crystal; case; theory; remark; result
Mo_Ni at the NiAl(110)//Ru(0001) CSL interface; 1 solute per 0.93 nm², 8:15 surface unit cell match, twist angle 30°, Ru strain -0.2% and -2.2%; r²SCAN; "not checked against measurements; an idealized interface, with no sites tried inside the Ru"; energy change on moving the solute from a substitutional site in bulk NiAl to the most stable segregation site -0.71 eV
Mo replacing Ni at the Σ9 (221) symmetric tilt boundary about [1-10] in CsCl-type NiAl; solute on the Ni site 1.3 Å away from the interface plane, boundary area of 0.74 nm² per solute atom; r²SCAN; not checked against measurements; E_seg vs. substitutional solute in bulk NiAl (E_seg < 0: segregation favored) 0.64 eV
Co substituting for Ni at the coincidence interface of NiAl(110) with O-terminated α-quartz SiO2(0001); one solute atom per 1.74 nm², matched at 15:8 surface cells, rotated by 30°, SiO2 strained by 2.9% and 0.8%; GGA-PBEsol; "not checked against measurements; an idealized interface, with no sites tried inside the SiO2; the partner has distorted"; energy change on moving the solute from a substitutional site in bulk NiAl to the most stable segregation site 0.18 eV
Co substituting for Al at the coincidence interface of NiAl(110) with Ta-terminated WC-type TaN(0001); substituting on the most open Al site, one solute atom per 1.51 nm², matched at 13:20 surface cells, rotated by 16.1°, TaN strained by 1.5% and -0.6%; r²SCAN; "not checked against measurements; an idealized interface, with no sites tried inside the TaN"; E_seg vs. substitutional solute in bulk NiAl (E_seg < 0: segregation favored) -0.42 eV